Relaxed structures from a DFT study of the reaction SiHCl3* → SiCl3* + H* on Si-terminated NbSi2(10-12) precovered with 3.9 CH3O per nm²

They can include metastable forms and reference structures, such as a clean host or a free molecule. Learned potentials proposed many of the starting structures, and made any amorphous part.

A slab (C6H18Nb27O6Si60), relaxed in rev-vdW-DF2 with the first 45 atoms held:
117
Lattice="14.3393 0 0 -4.658 10.7008 0 0 0 25" pbc="T T F"
Si 10.837 1.617 6
Si 6.56 2.243 6.037
Si -0.275 5.184 6
Si 9.787 5.81 6.037
Si 2.952 8.751 6
Si -1.325 9.377 6.037
Si 13.782 0.504 6.487
Si 2.67 4.071 6.487
Si 5.897 7.638 6.487
Nb 8.364 0.541 6.881
Si 4.105 1.081 6.863
Nb 11.592 4.108 6.881
Si 7.332 4.648 6.863
Nb 0.479 7.674 6.881
Si 10.559 8.215 6.863
Nb 0.284 2.986 7.313
Nb 3.511 6.553 7.313
Nb 6.738 10.12 7.313
Nb 1.702 0.082 7.744
Nb 4.929 3.648 7.744
Nb 8.156 7.215 7.744
Si 9.119 3.031 7.763
Si -1.993 6.598 7.763
Si 1.234 10.165 7.763
Si 12.238 1.901 8.138
Si 1.126 5.468 8.138
Si 4.353 9.035 8.138
Si 6.803 2.023 8.588
Si 2.526 2.649 8.626
Si 10.03 5.59 8.588
Si 5.753 6.216 8.626
Si -1.082 9.157 8.588
Si 8.981 9.783 8.626
Si 9.748 0.911 9.076
Si -1.364 4.478 9.076
Si 1.863 8.045 9.076
Nb 4.331 0.947 9.47
Si 0.071 1.487 9.451
Nb 7.558 4.514 9.47
Si 3.298 5.054 9.451
Nb 10.785 8.081 9.47
Si 6.525 8.621 9.451
Nb 10.589 3.393 9.901
Nb -0.523 6.96 9.901
Nb 2.704 10.526 9.901
Nb 12.003 0.502 10.307
Si 5.099 3.439 10.32
Nb 0.891 4.062 10.301
Si 8.318 7.006 10.309
Nb 4.118 7.632 10.302
Si -2.8 10.563 10.316
Si 8.228 2.289 10.705
Si 11.441 5.866 10.702
Si 0.332 9.426 10.705
Si 2.71 2.434 11.235
Si 12.843 3.061 11.165
Si 5.938 5.999 11.242
Si 1.712 6.631 11.163
Si 9.187 9.587 11.242
Si 4.949 10.198 11.157
Si 5.704 1.334 11.731
Si 8.944 4.899 11.743
Si -2.174 8.488 11.717
Nb 0.303 1.379 12.017
Nb 3.512 4.964 12.018
Nb 6.755 8.528 12.021
Si 10.462 1.852 12.154
Si -0.697 5.444 12.171
Si 2.564 8.998 12.16
Nb 3.327 0.231 12.418
Nb 6.584 3.79 12.431
Nb 9.806 7.371 12.387
Nb 11.217 4.383 12.837
Si 12.283 0.281 12.922
Nb 7.954 0.834 12.876
Si 1.086 3.784 12.926
Si 4.364 7.362 12.932
Nb 0.064 7.96 12.88
Si 7.466 6.335 13.142
Si 4.221 2.778 13.152
Si -3.745 9.791 13.235
Si 8.909 3.137 13.492
Si -2.301 6.736 13.542
Si 0.976 10.263 13.498
Si 1.712 6.12 13.554
Si 5.005 9.741 13.558
Si 12.963 2.636 13.767
O 3.618 1.628 14.302
O 6.88 5.181 14.296
O 6.56 0.456 14.662
O 9.839 3.983 14.676
O -1.287 7.57 14.678
H 1.88 2.321 15.244
H 5.096 5.645 15.274
O 13.21 2.411 15.42
C 2.858 1.878 15.493
C 6.146 5.401 15.506
H -0.034 0.623 15.554
H -0.538 6.058 15.921
C 6.883 0.013 15.986
H 2.706 0.914 16
H 10.508 2.474 15.971
C 10.129 3.507 15.999
C -0.949 7.079 15.984
H 2.729 9.734 15.957
H 12.624 0.545 16.147
C 13.518 1.191 16.082
H 3.422 2.564 16.146
H 6.19 4.474 16.097
H 6.606 6.228 16.07
H 7.56 0.756 16.431
H 10.904 4.158 16.425
H -0.191 7.753 16.406
H 9.212 3.557 16.608
H -1.852 7.082 16.613
H 1.3 10.643 16.581
H -0.476 1.43 17.1
